Simulation summary

orthorhombic molybdenum(VI) fluoride (MoF6) (Pnma), +0.75% uniaxial strain parallel to [001]
functional: r2SCAN+D3(BJ)
avg. NN distance rNN: 1.836 Å
shortest center-to-vertex distance in the Mo coordination polyhedron: 1.834 Å
longest Mo–neighbour distance in the first coordination sphere: 1.839 Å

tetragonal vanadium(IV) sulfide (VS2) (P42/mnm), shear strain of +3.38% between the [001] and [110] directions
functional: DFT (r2SCAN)
avg. NN distance rNN: 2.284 Å
shortest center-to-vertex distance in the S coordination polyhedron: 2.276 Å
longest S–neighbour distance in the first coordination sphere: 2.394 Å

cubic Al2Pd (Fm-3m), -1.5% equibiaxial strain in (110), other strain components zero
functional: DFT (r2SCAN)
avg. NN distance rNN: 2.525 Å
shortest center-to-vertex distance in the Pd coordination polyhedron: 2.525 Å
longest Pd–neighbour distance in the first coordination sphere: 2.535 Å

orthorhombic ZnSn2SSe2 (Cmc21), lattice parameters set to Cd2ZnSSe2 values
functional: DFT (r2SCAN)
avg. NN distance rNN: 2.487 Å
⟨d⟩ from the Sn site to its 4 NNs: 2.858 Å

AlB5N3Sb3 (Amm2), on the lattice of AlB5N3As3
functional: r2SCAN+rVV10
avg. NN distance rNN: 1.638 Å
first-shell ⟨d⟩ at the Sb site: 1.959 Å

cubic molybdenum(IV) oxide (MoO2) (Pa-3), shear strain of +1.2% between the [001] and [110] directions
functional: DFT (r2SCAN)
avg. NN distance rNN: 2.040 Å
shortest center-to-vertex distance in the Mo coordination polyhedron: 2.037 Å
longest Mo–neighbour distance in the first coordination sphere: 2.055 Å

hexagonal Mo2WSe6 (P-6m2), +3% equibiaxial strain in (0001), other strain components zero
functional: HSE06+D3
avg. NN distance rNN: 2.531 Å
shortest center-to-vertex distance in the W coordination polyhedron: 2.535 Å
longest W–neighbour distance in the first coordination sphere: 2.535 Å

monoclinic PtOF3 (C2/m), lattice parameters set to NiOF3 values
functional: rVV10
avg. NN distance rNN: 1.840 Å
⟨d⟩ from the Pt site to its 6 NNs: 2.135 Å

monoclinic zirconium(IV) oxide (P21/c), shear strain of +2.25% between the [100] and [010] directions
functional: hybrid DFT (HSE06)
avg. NN distance rNN: 2.081 Å
shortest center-to-vertex distance in the Zr coordination polyhedron: 2.032 Å
longest Zr–neighbour distance in the first coordination sphere: 2.278 Å

orthorhombic ScSe2 (Pmmn)
functional: DFT (r2SCAN)
remark: doubtful: the cell's symmetry or starting geometry may have kept it from a lower structure
avg. NN distance rNN: 2.791 Å
cell parameter a: 3.937 Å
unit cell dimension b: 3.940 Å

monoclinic Cd2BaRb2S4 (C2/m), lattice parameters set to Cs2BaCd2S4 values
functional: hybrid DFT (HSE06)
avg. NN distance rNN: 2.817 Å
⟨d⟩ from the Rb site to its 14 NNs: 3.946 Å

trigonal IrKSe2 (P-3m1), lattice parameters set to KIrS2 values
functional: hybrid DFT (HSE06)
avg. NN distance rNN: 2.610 Å
⟨d⟩ from the Se site to its 3 NNs: 2.457 Å

Sc3HfCd4 (P4/mmm), on the lattice of Sc3HfZn4
functional: DFT (r2SCAN)
avg. NN distance rNN: 2.863 Å
⟨d⟩ from the Cd site to its 8 NNs: 2.872 Å

rhombohedral In3Se4 (R-3m), -3.6% [1-100] uniaxial strain, lateral dimensions fixed
functional: r2SCAN+D3(BJ)
avg. NN distance rNN: 2.688 Å
shortest center-to-vertex distance in the In coordination polyhedron: 2.617 Å
longest In–neighbour distance in the first coordination sphere: 2.816 Å

hexagonal V3GeN2 (P63/mmc), lattice parameters set to Ti3GeN2 values
functional: DFT (r2SCAN)
remark: doubtful
avg. NN distance rNN: 2.175 Å
first-shell ⟨d⟩ at the V site: 2.088 Å

double perovskite tricalcium tungstate, +1.5% equibiaxial strain in (100), other strain components zero
functional: hybrid DFT (HSE06)
avg. NN distance rNN: 2.051 Å
shortest center-to-vertex distance in the W coordination polyhedron: 1.917 Å
longest W–neighbour distance in the first coordination sphere: 1.938 Å

tetragonal TiNb8 (I4/mmm), -3.6% equibiaxial strain in (100), other strain components zero
functional: DFT (r2SCAN)
avg. NN distance rNN: 2.772 Å
shortest center-to-vertex distance in the Ti coordination polyhedron: 2.784 Å
longest Ti–neighbour distance in the first coordination sphere: 2.784 Å

monoclinic PdMnSeS3 (Cm), lattice parameters set to MnNiSeS3 values
functional: rev-vdW-DF2
avg. NN distance rNN: 2.325 Å
⟨d⟩ from the Pd site to its 6 NNs: 2.404 Å

monoclinic Ta2YLaO8 (P2), shear strain of +3.6% between the [010] and [001] directions
functional: hybrid DFT (HSE06)
avg. NN distance rNN: 1.987 Å
shortest center-to-vertex distance in the Y coordination polyhedron: 2.279 Å
longest Y–neighbour distance in the first coordination sphere: 2.796 Å

tetragonal CuRu4 (I4/m), shear strain of +5.4% between the [100] and [001] directions
functional: DFT (r2SCAN)
avg. NN distance rNN: 2.571 Å
shortest center-to-vertex distance in the Cu coordination polyhedron: 2.543 Å
longest Cu–neighbour distance in the first coordination sphere: 2.737 Å

orthorhombic ZnAg2Pt6 (Fmmm), +3.6% equibiaxial strain in (001), other strain components zero
functional: DFT (r2SCAN)
avg. NN distance rNN: 2.815 Å
shortest center-to-vertex distance in the Ag coordination polyhedron: 2.843 Å
longest Ag–neighbour distance in the first coordination sphere: 2.918 Å

tetragonal Ga2Cu2La (P4/nmm), lattice parameters set to SrCu2Ga2 values
functional: DFT (PBEsol)
avg. NN distance rNN: 2.633 Å
⟨d⟩ from the La site to its 16 NNs: 3.278 Å

tetragonal Co3NiHf8 (P4/mmm), +2.25% equibiaxial strain in (001), other strain components zero
functional: DFT (r2SCAN)
avg. NN distance rNN: 2.795 Å
shortest center-to-vertex distance in the Hf coordination polyhedron: 2.778 Å
longest Hf–neighbour distance in the first coordination sphere: 3.239 Å

hexagonal MnCuS2 (P63/mmc), lattice parameters set to CuCoS2 values
functional: DFT (PBEsol)
avg. NN distance rNN: 2.113 Å
⟨d⟩ from the Mn site to its 6 NNs: 2.258 Å